DFT results

Task: estimate the PBEsol result for YGaN₂ in P-4m2.
Answer: hole effective mass m_h* harmonically averaged over directions 1.372 mₑ, Hill-averaged shear modulus G_H 32.52 GPa, VRH Young's modulus 90.45 GPa, elastic stiffness constant C11 226.1 GPa and elastic stiffness constant C12 68.44 GPa

Task: estimate the optB88-vdW result for NaNCO in R3m (biaxial ε_∥ = +1%, (0001) plane).
Answer: hole effective mass m_h* harmonically averaged over directions 2.430 mₑ

When AgI (wurtzite, P63mc) is measured, the shear modulus is 4.39 GPa (298 K, Hill average of measured single-crystal constants, ultrasonic pulse). When AgI (β, P63mc) is measured, the Young's modulus is 12 GPa.
Q: What does PBEsol give for AgI in F-43m?
A: The hole effective mass m_h* harmonically averaged over directions is 0.357 mₑ, the Hill-averaged shear modulus G_H is 6.48 GPa, the VRH Young's modulus is 18.29 GPa, the elastic stiffness constant C11 is 39.14 GPa and the elastic stiffness constant C12 is 32.19 GPa.

Q: What does PBEsol give for InGaAlP₃ in P3m1 (uniaxial strain ∥ [0001]: +2.4%, transverse dimensions constant)?
A: The hole effective mass m_h* harmonically averaged over directions is 0.227 mₑ, the energy difference ΔE with respect to the unstrained lattice is 5.857 meV/atom and the applied uniaxial stress (σ > 0 for tension) is 3.604 GPa.

Task: estimate the PBE+D3(BJ) result for brucite-type ZnH₂O₂ (remark: doubtful).
Answer: hole effective mass m_h* harmonically averaged over directions 1.256 mₑ

Q: What does LDA give for ordered AlAs₀.₅Sb₀.₅ in P-4m2?
A: The hole effective mass m_h* harmonically averaged over directions is 0.174 mₑ.

Q: What does LDA give for KNaTe in P4/nmm?
A: The hole effective mass m_h* harmonically averaged over directions is 0.637 mₑ.

Task: estimate the r2SCAN result for PbAs₂O₆ in P-31m (constrained to the PbSb₂O₆ lattice).
Answer: hole effective mass m_h* harmonically averaged over directions 0.739 mₑ

Q: What does PBEsol give for K₂NaRhF₆ in Fm-3m (remark: doubtful)?
A: The hole effective mass m_h* harmonically averaged over directions is 6.099 mₑ.

Task: estimate the r2SCAN result for ordered Mg₀.₅Zn₀.₅Se in R-3m (remark: doubtful).
Answer: hole effective mass m_h* harmonically averaged over directions 0.567 mₑ

As measured, AlAs (F-43m) has a shear modulus of 42.4 GPa, a Young's modulus of 116 GPa, a C11 of 119.9 GPa (zincblende) and a C12 of 57.2 GPa (zinc blende, 300 K).
Task: estimate the PBEsol result for zinc-blende AlAs in F-43m.
Answer: hole effective mass m_h* harmonically averaged over directions 0.229 mₑ, Hill-averaged shear modulus G_H 39.59 GPa, VRH Young's modulus 100.4 GPa, elastic stiffness constant C11 108.1 GPa and elastic stiffness constant C12 54.41 GPa

When unstrained ZnO (wurtzite, P63mc) is measured, the hole mass is 0.59 m_e (single value).
Task: estimate the PBEsol result for zincblende ZnO (ε_biax = +2% in the (001) plane, all other strains zero).
Answer: hole effective mass m_h* harmonically averaged over directions 0.305 mₑ, energy difference ΔE with respect to the unstrained lattice 6.895 meV/atom and mean in-plane stress σ_∥ (positive = tensile) 5.682 GPa

Task: estimate the GLLB-SC result for chalcopyrite AgGaSe₂.
Answer: hole effective mass m_h* harmonically averaged over directions 0.213 mₑ

Task: estimate the r2SCAN result for ScInN2 in R-3m.
Answer: hole effective mass m_h* harmonically averaged over directions 0.424 mₑ

Task: estimate the rev-vdW-DF2 result for ScCuS₂ in P3m1 (uniaxial strain ∥ [0001]: +1.6%, transverse dimensions constant).
Answer: hole effective mass m_h* harmonically averaged over directions 0.494 mₑ, energy difference ΔE with respect to the unstrained lattice 2.160 meV/atom and applied uniaxial stress (σ > 0 for tension) 2.390 GPa

Task: estimate the PBEsol+D3 result for CaAlSiH in P3m1 (biaxial ε_∥ = -3%, (0001) plane).
Answer: hole effective mass m_h* harmonically averaged over directions 0.282 mₑ, energy difference ΔE with respect to the unstrained lattice 18.22 meV/atom and mean in-plane stress σ_∥ (positive = tensile) -6.005 GPa